Computed values

When AgAl7 [P2/m] is calculated with r2SCAN, the lattice constant a is 4.835 Å, the lattice constant b is 2.872 Å, the lattice constant c is 9.454 Å, the density is 3.815 g/cm³, the mean distance to the nearest neighbour is 2.807 Å and the β of the conventional cell is 100.3 °.

When SnSi2Ge2 [Cm] (at 0.5 GPa) is calculated with r2SCAN, the lattice constant a is 13.45 Å, the lattice constant b is 4.052 Å, the lattice constant c is 9.931 Å, the density is 4.503 g/cm³, the mean distance to the nearest neighbour is 2.433 Å and the shortest distance from Si to its first shell of neighbours is 2.380 Å.

We ran r2SCAN on Be4SO3 [Amm2] (+1% biaxial strain in the (001) plane) and found that its lattice constant a is 2.924 Å, its lattice constant b is 6.752 Å, its lattice constant c is 7.308 Å, its density is 2.672 g/cm³, its mean distance to the nearest neighbour is 1.697 Å and its shortest distance from Be to its first shell of neighbours is 1.598 Å.

We ran r2SCAN on Zr2Ir3In2 [R-3m] and found that its lattice constant a is 4.609 Å, its lattice constant c is 21.80 Å, its density is 12.28 g/cm³ and its mean distance to the nearest neighbour is 2.755 Å.

When YClBr2 [No. 12] (+2.25% (001) biaxial strain) is calculated with HSE06+D3, the lattice constant a is 7.317 Å, the lattice constant b is 12.32 Å, the lattice constant c is 6.907 Å, the density is 3.223 g/cm³, the mean distance to the nearest neighbour is 2.729 Å and the shortest distance from Y to its first shell of neighbours is 2.650 Å.

We ran r2SCAN on Ga3AlP2As2 [Amm2] and found that its lattice constant a is 3.936 Å, its lattice constant b is 7.866 Å, its lattice constant c is 11.12 Å, its density is 4.320 g/cm³ and its mean distance to the nearest neighbour is 2.395 Å.

When MnAl5 [P-62m] (+1.5% biaxial strain in the (0001) plane) is calculated with r2SCAN, the lattice constant a is 4.727 Å, the lattice constant c is 4.452 Å, the density is 3.659 g/cm³, the mean distance to the nearest neighbour is 2.640 Å, the shortest distance from Mn to its first shell of neighbours is 2.675 Å and the longest distance from Mn to its first shell of neighbours is 2.729 Å.

We ran r2SCAN on La2PdZnAs2O2 [P-4m2] and found that its lattice constant a is 4.107 Å, its lattice constant c is 8.917 Å, its density is 6.972 g/cm³, its mean distance to the nearest neighbour is 2.461 Å, its shortest distance from As to its first shell of neighbours is 2.538 Å and its longest distance from As to its first shell of neighbours is 2.538 Å.